Q: What does r²SCAN give for NbWCN in Pmma, #51?
A: The DOS within ~0.4 eV of EF is 0.216 states/eV per atom.

Q: What does GGA-PBEsol give for Li₄Au₂GaAs in R3m, #160?
A: The DOS within ~0.4 eV of EF is 0.232 states/eV per atom.

Q: What does GGA-PBEsol give for TiWAl₆ in C2/m, #12?
A: The DOS within ~0.4 eV of EF is 0.301 states/eV per atom.

Q: What does rev-vdW-DF2 give for a Se-on-P substitution (Se_{P}) (4-fold site) in BaPd₂P₂ in Fmmm, #69 (substituted fraction x = 1/12)?
A: The DOS within ~0.4 eV of EF is 0.365 states/eV per atom.

Q: What does DFT-LDA give for KWN₂F in Pmmm, #47?
A: The DOS within ~0.4 eV of EF is 0.299 states/eV per atom.

Q: What does r²SCAN give for the neutral B interstitial (Bᵢ) in MgCuSn in F4̄3m, #216 (24-atom host supercell)?
A: The DOS within ~0.4 eV of EF is 0.285 states/eV per atom.

Q: What does RPBE give for NbWMo₂S₈ in Pm, #6 (remark: doubtful)?
A: The DOS within ~0.4 eV of EF is 0.233 states/eV per atom.

Q: What does TPSS give for a Ga-on-In substitution (Ga_{In}) in Ni₃InBi in P6̄m2, #187 (substituted fraction x = 1/6)?
A: The DOS within ~0.4 eV of EF is 0.677 states/eV per atom.

Q: What does AM05 give for BaReO3 in Pm-3m?
A: The DOS within ~0.4 eV of EF is 0.541 states/eV per atom.

Q: What does r²SCAN+rVV10 give for half-Heusler MgAuSn in F-43m?
A: The DOS within ~0.4 eV of EF is 0.310 states/eV per atom.

Task: estimate the revPBE result for Zr₂Ge₂PCl in P4mm, #99 (remark: doubtful).
Answer: DOS within ~0.4 eV of EF 0.226 states/eV per atom

Task: estimate the SCAN result for a neutral missing Mo atom (V_{Mo}) in NbMoAl₁₀ in R3̄, #148 (48-atom host supercell).
Answer: DOS within ~0.4 eV of EF 0.251 states/eV per atom

Task: estimate the GGA-PBEsol result for CaCu5-type SrCu5 in P6/mmm.
Answer: DOS within ~0.4 eV of EF 0.417 states/eV per atom

Task: estimate the SCAN result for a Ga-on-Al substitution (Ga_{Al}) (next to 2 Ag and 10 Al) in AgAl₅ in C2/m, #12 (substituted fraction x = 1/30).
Answer: DOS within ~0.4 eV of EF 0.342 states/eV per atom

Q: What does LAK give for Y₂Ti₂GeSi in P4mm, #99?
A: The DOS within ~0.4 eV of EF is 0.894 states/eV per atom.

Task: estimate the r²SCAN result for a neutral S vacancy (4-fold site) in covellite CuS in P63/mmc (36-atom cell).
Answer: DOS within ~0.4 eV of EF 0.473 states/eV per atom

Task: estimate the vdW-DF-cx result for alpha-SnO in P4/nmm.
Answer: DOS within ~0.4 eV of EF 0.048 states/eV per atom

Q: What does GGA-PBE give for MnS₂ in Pnma, #62 (remark: not the ground state)?
A: The DOS within ~0.4 eV of EF is 0.573 states/eV per atom, the spin polarisation of the electronic states near the Fermi level is -25.33 % and the largest atomic spin magnetic moment is 2.501 μ_B.
In the lab, MnS2 (pyrite, Pa-3) shows an ordered moment of 5 μB (for Mn).

Task: estimate the WC result for HgPbS2 in P4/mmm.
Answer: DOS within ~0.4 eV of EF 0.217 states/eV per atom

Task: estimate the GGA-PBE result for a neutral missing Hg atom (V_{Hg}) in CsCl-type LiHg (32-atom host supercell).
Answer: DOS within ~0.4 eV of EF 0.337 states/eV per atom

Q: What does GGA-PBE give for Nb4C2PS in P-6m2 (under +2.4% of biaxial strain in the (0001) plane)?
A: The DOS within ~0.4 eV of EF is 0.396 states/eV per atom.

Q: What does GGA-PBEsol give for a Hf-on-Ba substitution (Hf_{Ba}) in BaMg₂Zn₂Si₃ in P4̄m2, #115 (substituted fraction x = 1/4)?
A: The DOS within ~0.4 eV of EF is 0.271 states/eV per atom.

Q: What does DFT-LDA give for a neutral Co-on-Ni antisite (Co_{Ni}) (site 2 of 2) in CoNi₃Si₈ in Pmmm, #47 (24-atom host supercell)?
A: The DOS within ~0.4 eV of EF is 0.182 states/eV per atom.

Q: What does r²SCAN give for Au₂AgSn in Fm3̄m, #225?
A: The DOS within ~0.4 eV of EF is 0.238 states/eV per atom.